1. TiTa (P4/mmm), neutral Ta vacancy (14-fold site), 32-atom cell: GGA-PBEsol density of states within about 0.4 eV of the Fermi level 1.514 states/eV per atom
2. AcCN2F (P21/m), (010) surface, 12.3 Å film: HISS theoretical band gap 4.70 eV
3. AcLi₂BS₄ (I-42m): PET-MAD-S 1.6 (machine-learned potential) shear modulus (Hill average) 36.50 GPa, Young's modulus (Hill average) 91.98 GPa, elastic constant C11 115.1 GPa, elastic constant C12 33.14 GPa, elastic constant C13 44.20 GPa, elastic constant C33 101.3 GPa
4. Al₇AuSr₂ (P4mm): r²SCAN+SOC density of states within about 0.4 eV of the Fermi level 0.280 states/eV per atom
5. ZnNi₂Mn (I4/mmm): GGA-PBEsol magnetic moment 1.00 μB/atom
6. SnAgFrCl₂F₄ (C2): HSE06 volume 26.7 Å³/atom
7. Y3AsS2 (P-3m1), (11-20) surface, 3.9 Å film: HSE06 work function 2.70 eV
8. TaZr₂Se₆ (C2/m): rVV10 density of states within about 0.2 eV of the Fermi level 0.360 states/eV per atom
9. Ruddlesden-Popper ZrBa₂O₄ (I4/mmm), C dopant on an O site (CO) (next to 2 Zr), 1 in 20: HSE06 theoretical widest gap near the Fermi level 2.111 eV, theoretical gap between filled and empty levels 2.111 eV, net spin moment of the cell 2 μB
10. Pt₂LaB₂C(100) surface (I4/mmm), 5.8 Å film: MVS density of states within about 0.2 eV of the Fermi level 0.492 states/eV per atom
11. Al₅InSb₆ (Pm): TPSS (remark: doubtful: it includes the strain energy of another functional's geometry) formation energy -0.11 eV/atom
12. Al₂Pd (Fm-3m), Cd dopant on a Pd site (CdPd), 1 in 16: r²SCAN lattice constant a 5.925 Å, mean distance from the doped site to its 8 nearest neighbours 2.720 Å, change in volume per atom 1.171 %